First-principles data

Co2SiO4 (Pnma)
functional: r2SCAN+U
shear modulus G: 62.0 GPa
E: 163 GPa
Poisson's ratio (μ): 0.32
ρ: 4.70 g/cm^3
bulk modulus of elasticity: 146 GPa
universal elastic anisotropy (AU): 0.24
lab value: shear modulus = 62 GPa (olivine, single crystal, 298 K, Hill average of single-crystal constants, resonance), Poisson's ratio = 0.316 (olivine, single crystal, 298 K, Hill average of single-crystal constants, resonance), density = 4.706 g/cm³ (300 K), bulk modulus = 148.2 GPa (olivine, single crystal, 298 K, adiabatic, Hill average of single-crystal constants, resonance)

CsRb4F5 (C2/m, #12)
functional: DFT (r2SCAN)
electron DOS mass mde: 0.47 mₑ
effective density of states in the conduction band at 300 K: 8e+18 per cm³
energy offset of the second conduction band from the first: 1.31 eV
mh*: 11 mₑ
hole DOS mass mdh: 19 mₑ
VB effective density of states at 300 K: 2.1e+21 per cm³